DFT results

Ta2C (space group Pnnm), (010) surface, ending in Ta over C by r2SCAN meta-GGA -> surface energy γ 3.75 J m⁻²
Al7 Ga1 N8 (space group No. 8), point defect N_{Al}, Wyckoff 4b, (x, y, z) = (0.25, 0.25, 0.5) by HSE06 hybrid DFT -> ZPL energy for hole capture by the -1 charge state 2.80 eV, structural relaxation energy after a defect of charge -1 captures a hole 1.31 eV, average phonon energy for hole capture in charge state -1 72 meV, classical activation barrier to radiationless hole capture at a centre of charge -1 0.42 eV, PL peak position for radiative hole capture by the -1 charge state 1.49 eV, photoluminescence linewidth at 300 K for recombination of a valence-band hole with the defect in charge state -1 0.77 eV
SrMnRhGe2 (space group I-4m2), (101) surface, ending in Sr over Rh and Ge by r2SCAN meta-GGA -> E_vac − EF 2.14 eV
beta-LaS2 by r2SCAN meta-GGA -> E_f -2.15 eV per atom; vs measured: LaS2 (phase not stated): formation enthalpy = -145 kcal/mol (298 K)